First-principles data

optB88-vdW//rev-vdW-DF2 run on the reaction Ni(CH2CHCH2)(Cp)* + H* → Ni(CH2CHCH2)* + CpH* on Si-terminated NiSi2(111) (remark: this method puts whole depositions too far uphill) finished: ΔE of reaction with adsorbates at infinite separation = -1.51 eV
r2SCAN molecular dynamics run on clean (100)-oriented tungsten surface, one impact of a neutral 8 eV He atom, normal incidence, impact parameters 1.18 Å to top-layer W and 1.37 Å to W at depth 1.5 Å, slab at 0 K, depth measured from the topmost host atom, positive inward (remark: one trajectory, not a mean) finished: slab kinetic energy at 0.7 fs = 0.00 eV, slab kinetic energy at 4 fs = 0.00 eV, slab kinetic energy at 7.3 fs = 0.00 eV, slab kinetic energy at 10.8 fs = 0.00 eV, slab kinetic energy at 14.6 fs = 0.03 eV, slab kinetic energy at 19.1 fs = 0.13 eV